Computed values

DFT-r2SCAN predicts that Y2Pd2In in C2/c has a Drude plasma energy ħΩ_p of 3.19 eV, a r.m.s. Fermi speed of 3.97 ×10⁵ m/s, a ρ0 × λ of 20.3 ×10⁻¹⁶ Ω m², a minimum unscreened plasma frequency of 2.56 eV, a maximum plasma frequency of 3.70 eV and a best-axis ρλ of 15.3 ×10⁻¹⁶ Ω m².

DFT-r2SCAN predicts that Sr3Co2Sn7 in Cmmm has a mean Bader charge on strontium atoms of 1.34 e, a mean Bader charge on cobalt atoms of -0.50 e and a mean Bader charge on tin atoms of -0.43 e.